Simulation summary

Compound, Case, Theory, Remark, Quadrupole coupling C_Q of ⁶⁷Zn [MHz], Field-gradient asymmetry η
melt-quenched amorphous InGaZnO4 (quench rate 270 K/ps), "Zn atom (neighbours O at 1.85, 1.93, 2.06 and 2.16 Å; nearest metal In at 2.98 Å; 2.73 Å from the defect) at interstitial H (charge +1; as a hydroxyl; nearest metals Zn at 2.6 Å, Zn at 2.6 Å, Zn at 2.7 Å, In at 2.9 Å and Ga at 3.1 Å)", HSE06 on r²SCAN geometries, such values missed their lab check; a learned potential made the glass, -34.7, 0.67